Simulation summary

L10 FeNi in P4/mmm, #123
functional: PBEsol+DMFT
largest local d moment surviving at long times in the paramagnet: 2.227 μ_B
largest instantaneous d-shell magnetic moment: 2.581 μ_B

PdTeI2 in P21/m, +2.25% shear strain between [100] and [010]
functional: PBEsol+DMFT
largest local d moment surviving at long times in the paramagnet: 0.000 μ_B
largest instantaneous d-shell magnetic moment: 0.713 μ_B
effective mass enhancement: 1.011

potassium pentachlorooxomolybdate(V) in I4mm, #107
functional: PBEsol+DMFT
largest local d moment surviving at long times in the paramagnet: 0.932 μ_B
largest instantaneous d-shell magnetic moment: 1.740 μ_B

MnPd5Sb in P4/mmm
functional: PBEsol+DMFT
largest local d moment surviving at long times in the paramagnet: 4.176 μ_B
largest instantaneous d-shell magnetic moment: 4.246 μ_B

NaMnSb2 in P4/nmm
functional: PBEsol+DMFT
largest local d moment surviving at long times in the paramagnet: 4.529 μ_B
largest instantaneous d-shell magnetic moment: 4.589 μ_B

AlPt2Ti in P4/mmm, #123
functional: PBEsol+DMFT
largest local d moment surviving at long times in the paramagnet: 0.284 μ_B
largest instantaneous d-shell magnetic moment: 1.640 μ_B
effective mass enhancement: 1.175

GaRhRuMn in R3m, #160, at 12 GPa
functional: PBEsol+DMFT
largest local d moment surviving at long times in the paramagnet: 3.238 μ_B
largest instantaneous d-shell magnetic moment: 3.476 μ_B

CrHf3Ta2N6 in C2/m, #12
functional: PBEsol+DMFT
largest local d moment surviving at long times in the paramagnet: 0.289 μ_B
largest instantaneous d-shell magnetic moment: 1.704 μ_B
effective mass enhancement: 1.149

Fe3CrTa4 in P4/mmm, #123
functional: PBEsol+DMFT
largest local d moment surviving at long times in the paramagnet: 0.851 μ_B
largest instantaneous d-shell magnetic moment: 1.840 μ_B
effective mass enhancement: 1.786

V2MoZrN4 in P-6m2
functional: PBEsol+DMFT
largest local d moment surviving at long times in the paramagnet: 0.508 μ_B
largest instantaneous d-shell magnetic moment: 1.813 μ_B
effective mass enhancement: 1.443

Pd12Mn3Mo in P4/mmm, #123, at 3 GPa
functional: PBEsol+DMFT
largest local d moment surviving at long times in the paramagnet: 4.102 μ_B
largest instantaneous d-shell magnetic moment: 4.182 μ_B

WMoSi4 in P4/nmm, #129
functional: PBEsol+DMFT
largest local d moment surviving at long times in the paramagnet: 0.000 μ_B
largest instantaneous d-shell magnetic moment: 1.663 μ_B
effective mass enhancement: 1.029

FeIr4Cd3 in P4/mmm
functional: PBEsol+DMFT
largest local d moment surviving at long times in the paramagnet: 2.859 μ_B
largest instantaneous d-shell magnetic moment: 3.027 μ_B

Ni3PdPt2 in P2/m, #10, on the lattice of Co2PdNi3
functional: PBEsol+DMFT
largest local d moment surviving at long times in the paramagnet: 0.249 μ_B
largest instantaneous d-shell magnetic moment: 1.032 μ_B
effective mass enhancement: 1.543

CuV3N in Pm-3m, #221, on the lattice of Co3CuN
functional: PBEsol+DMFT
largest local d moment surviving at long times in the paramagnet: 0.252 μ_B
largest instantaneous d-shell magnetic moment: 1.842 μ_B
effective mass enhancement: 1.348

Pd5Pt2Fe3 in P4/mmm, #123, on the lattice of Fe3Pt2Ni5
functional: PBEsol+DMFT
largest local d moment surviving at long times in the paramagnet: 2.381 μ_B
largest instantaneous d-shell magnetic moment: 2.681 μ_B

LaFeCN in P4/nmm
functional: PBEsol+DMFT
largest local d moment surviving at long times in the paramagnet: 0.241 μ_B
largest instantaneous d-shell magnetic moment: 1.759 μ_B
effective mass enhancement: 1.419

In5Cu3Co2 in P3m1, #156, at 8 GPa
functional: PBEsol+DMFT
largest local d moment surviving at long times in the paramagnet: 0.646 μ_B
largest instantaneous d-shell magnetic moment: 1.533 μ_B
effective mass enhancement: 2.021

GaAlRh2Fe2Ti2 in P-4m2, #115
functional: PBEsol+DMFT
largest local d moment surviving at long times in the paramagnet: 0.086 μ_B
largest instantaneous d-shell magnetic moment: 1.677 μ_B
effective mass enhancement: 1.380

Cd2Fe3Ti in P4/mmm, #123
functional: PBEsol+DMFT
largest local d moment surviving at long times in the paramagnet: 2.229 μ_B
largest instantaneous d-shell magnetic moment: 2.490 μ_B

AuNi3 in I4/mmm, #139
functional: PBEsol+DMFT
largest local d moment surviving at long times in the paramagnet: 0.389 μ_B
largest instantaneous d-shell magnetic moment: 1.026 μ_B
effective mass enhancement: 2.596

Al3Ni3Co2 in Amm2, #38, at 7.5 GPa
functional: PBEsol+DMFT
largest local d moment surviving at long times in the paramagnet: 0.659 μ_B
largest instantaneous d-shell magnetic moment: 1.483 μ_B
effective mass enhancement: 1.867

Ga6Mn in Cmcm, #63
functional: PBEsol+DMFT
largest local d moment surviving at long times in the paramagnet: 0.351 μ_B
largest instantaneous d-shell magnetic moment: 2.017 μ_B
effective mass enhancement: 1.273

Ti3VS4Te4 in P3m1, #156, on the lattice of VSn3S4Te4
functional: PBEsol+DMFT
largest local d moment surviving at long times in the paramagnet: 1.681 μ_B
largest instantaneous d-shell magnetic moment: 2.454 μ_B
effective mass enhancement: 2.436

Co5Rh in P-62m, #189
functional: PBEsol+DMFT
largest local d moment surviving at long times in the paramagnet: 0.730 μ_B
largest instantaneous d-shell magnetic moment: 1.624 μ_B
effective mass enhancement: 2.007

Ti8P2Sb5As in Fmm2, #42
functional: PBEsol+DMFT
largest local d moment surviving at long times in the paramagnet: 0.199 μ_B
largest instantaneous d-shell magnetic moment: 1.637 μ_B
effective mass enhancement: 1.238

MnIrCoAl in P4/nmm, +1.6% uniaxial strain along [001]
functional: PBEsol+DMFT
largest local d moment surviving at long times in the paramagnet: 3.486 μ_B
largest instantaneous d-shell magnetic moment: 3.665 μ_B

VLiNaF6 in P312, #149
functional: PBEsol+DMFT
largest local d moment surviving at long times in the paramagnet: 0.987 μ_B
largest instantaneous d-shell magnetic moment: 1.386 μ_B

AlIr2Nb in Fm-3m, #225
functional: PBEsol+DMFT
largest local d moment surviving at long times in the paramagnet: 0.163 μ_B
largest instantaneous d-shell magnetic moment: 1.672 μ_B
effective mass enhancement: 1.044

inverse Heusler CoMn2Ge, -0.75% biaxial strain in the (001) plane
functional: PBEsol+DMFT
largest local d moment surviving at long times in the paramagnet: 2.766 μ_B
largest instantaneous d-shell magnetic moment: 3.092 μ_B

CuGeF4 in C2/c, #15
functional: PBEsol+DMFT
largest local d moment surviving at long times in the paramagnet: 0.974 μ_B
largest instantaneous d-shell magnetic moment: 0.991 μ_B

GaCuMn2N in P4/mmm, #123
functional: PBEsol+DMFT
remark: not the ground state
largest local d moment surviving at long times in the paramagnet: 3.005 μ_B
largest instantaneous d-shell magnetic moment: 3.287 μ_B